Simulation summary

At the rev-vdW-DF2 on r²SCAN+rVV10 geometries level, the reaction Si-H + H2 → Si-H + H2 of one molecule with one Si-H bond in hydrogenated amorphous silicon carbonitride (SiCN:H) with 39% H (modelled as Si36N22C28H54) (at one 1.49 Å bond picked for a low transition state, with the attacked Si bonded to 1 H, 2 N and 1 C, and the leaving H to 1 Si) (remark: the same calculation in r2SCAN+rVV10 missed its lab check on reaction energies; the glass is a bond-switching model; an exchange, so it measures only a rearrangement of the glass) shows an energy of reaction (referenced to the free gas and pristine glass, with the byproduct desorbed to the gas phase, negative when favorable) of 0.00 eV.

According to HSE06-D3(BJ)//r²SCAN+rVV10, the reaction Si-H* + SiH3(NSi2H6) → Si-NSi2H6* + SiH4 on H-passivated Si(100)-2×1 with each dimer atom bonded to one H (1.18 nm² cell) (remark: not checked against measurements) has an adsorbed-product state energy with respect to the isolated reactants of -0.57 eV, an energy of the separated products relative to the separated reactants of -0.34 eV and a desorption energy of the gaseous by-product of 0.23 eV.

At the r²SCAN+rVV10//rev-vdW-DF2 level, the reaction Ti(CH3C(CH2)CH3)(N(CH3)2)2Cl* → Ti(N(CH3)2)2Cl* + CH3C(CH2)CH3* on Al-terminated γ-TiAl(110) (remark: this method puts whole depositions too far uphill; the slab's lower magnetic state isn't used) shows an energy change of the surface reaction, each species adsorbed on its own of -0.54 eV.

At the r²SCAN+rVV10//rev-vdW-DF2 level, the reaction CH2CCCCH* + O* → CHCCCCH* + OH* on Mo(110) (remark: not checked against measurements) shows an energy change of the surface reaction, each species adsorbed on its own of 0.53 eV.

According to r²SCAN+rVV10//rev-vdW-DF2, SiCl₂CH₂CHCH₂(ads) → SiClCH₂CHCH₂(ads) + Cl(ads) on Si-terminated NiSi₂(111) (remark: not checked against measurements) has an energy change of the surface reaction, each species adsorbed on its own of -0.16 eV.

At the HSE06-D3(BJ)//r²SCAN+rVV10 level, the reaction SiMe3(NMe2) → SiMe3* + NMe2* (opening one of the surface's Si-O bonds; SiMe3(NMe2) = (dimethylamino)trimethylsilane) on amorphous SiO2 with 4.1 Si-CH3 per nm² (1.45 nm² cell) (remark: not checked against measurements; may include the release of crowding strain; one patch of a glass that a learned potential made; the slab may have a lower form) shows an adsorbed-product state energy with respect to the isolated reactants of 0.86 eV.

At the r²SCAN on r²SCAN+rVV10 geometries level, the reaction P-O + H2O → P-OH + H-O of one molecule with one P-O bond in borophosphosilicate glass (BPSG) with 3 B and 2 P atoms per 14 Si atoms (Si₂₈B₆P₄O₇₅ cell) (at one 1.58 Å bond picked for a low transition state, with the attacked P bonded to 4 O, and the leaving O to 1 P and 1 Si at an angle of 131° to the bond) (remark: the same calculation in r2SCAN+rVV10 missed its lab check on reaction energies; the glass is a bond-switching model) shows an energy of reaction from the separated gas molecule and glass, negative when energetically favored of -0.49 eV.

According to optB88-vdW//rev-vdW-DF2, the reaction Rh(CH2CHCHCH2)* + O* → Rh(CH2CHCCH2)* + OH* on Rh(111) (remark: this method puts whole depositions too far uphill) has an energy change of the surface reaction, each species adsorbed on its own of 0.24 eV.

According to rev-vdW-DF2, the reaction Al(Me-amd)I2* → AlI2* + Me-amd* on Al/Ni-terminated NiAl(110) (Me-amd: N,N'-dimethylacetamidinate) (remark: this method puts whole depositions too far uphill) has an energy change of the surface reaction, each species adsorbed on its own of 0.32 eV.

At the optB88-vdW//r²SCAN+rVV10 level, the reaction SiH3(NiPr2) → SiH2(NiPr2)* + H* (SiH3(NiPr2) = (diisopropylamino)silane) at a full inhibitor layer of butanethiol (bound by BuSH → C4H9* + S* + ½ H2; 2.7 per nm²), less one molecule per cell, on clean W(110) (1.48 nm² cell) (remark: not checked against measurements) shows an adsorbed-product state energy with respect to the isolated reactants of -2.78 eV.

At the optB88-vdW//rev-vdW-DF2 level, the elementary step SiICH₃* → SiCH₃* + I* on the Si-terminated (210) surface of TiSi (cell with b < c < a) (remark: not checked against measurements) shows an energy change of the surface reaction, each species adsorbed on its own of 0.18 eV.

At the rev-vdW-DF2//r²SCAN+rVV10 level, the reaction OH* + MeSO3H → O3SMe* + H2O (MeSO3H = methanesulfonic acid) on amorphous HfO2 with 6.7 OH per nm² (1.19 nm² cell) (remark: not checked against measurements; one patch of a glass that a learned potential made; other bonds change too) shows an energy of the separated products relative to the separated reactants of 0.00 eV and a desorption energy of the gaseous by-product of 1.83 eV.

At the optB88-vdW//r²SCAN+rVV10 level, the reaction [C4H9S]* + HfCl4 → Cl* + [C4H9S]HfCl3 at a full inhibitor layer of butanethiol (bound by BuSH + OH* → C4H9S* + H2O; 5.2 per nm²) on amorphous InGaZnO₄ surface bearing 6.9 OH groups per nm² (1.16 nm² cell) (remark: not checked against measurements; in the adsorbed product the ligand only bridges to the surface; one patch of a glass that a learned potential made; the slab has a lower form) shows an adsorbed-product state energy with respect to the isolated reactants of -0.97 eV.

At the r²SCAN+rVV10//rev-vdW-DF2 level, the reaction COH* → OH* + C* on Si-terminated hexagonal MoSi2(10-11) (remark: not checked against measurements) shows an energy change of the surface reaction, each species adsorbed on its own of -1.75 eV.

According to optB88-vdW//r²SCAN+rVV10, the reaction C5H9O2* + H2 → tBuCOOH + H* at a full inhibitor layer of pivalic acid (bound by tBuCOOH + NH2* → C5H9O2* + NH3; 3.4 per nm²) on amorphous Si₃N₄, surface groups: 4.3 NH₂/nm² + 4.3 NH/nm² (1.16 nm² cell) (remark: r2SCAN+rVV10 missed its lab check on layers' densities and losses; its edge-sharing tetrahedra may be unusually reactive; one patch of a glass that a learned potential made; the slab has a lower form) has an adsorbed-product state energy with respect to the isolated reactants of 0.16 eV, an energy of the separated products relative to the separated reactants of 1.32 eV and a desorption energy of the gaseous by-product of 1.17 eV.

At the RPBE//rev-vdW-DF2 level, the reaction Ru(C2H5)Cp(CO)2* → Ru(C2H4)Cp(CO)2* + H* on Ru(10-15) (remark: this method puts whole depositions too far uphill) shows an energy change of the surface reaction, each species adsorbed on its own of -1.08 eV.